Ba2LaAg5S6 (space group #12), Mg substitutional on La; r²SCAN with HSE06 band edges (remark: further charges may be stable); transition level ε(1+/1−) measured from the VBM: 0.13 eV; transition level ε(1+/1−) measured down from the CBM: 2.12 eV
hexagonal GaN, complex of a vacancy on the Ga sublattice and a Cd substitutional on Ga; HSE06 (remark: Cd_Ga–v_Ga(-4) may not be converged; Cd_Ga–v_Ga can rearrange into a lower defect); transition level ε(3−/4−) measured from the VBM: 3.05 eV; transition level ε(3−/4−) measured down from the CBM: 0.15 eV
MgCdSi2As4 (space group #82), In substitutional on Cd; r²SCAN with HSE06 band edges; transition level ε(1+/0) measured from the VBM: 1.86 eV; transition level ε(1+/0) measured down from the CBM: 0.03 eV
4H-SiC, Mo substitutional on C, site 2b at 1/3 2/3 0.44; r²SCAN with HSE06 band edges (remark: further charges may be stable); transition level ε(0/1−) measured from the VBM: 3.02 eV; transition level ε(0/1−) measured down from the CBM: 0.12 eV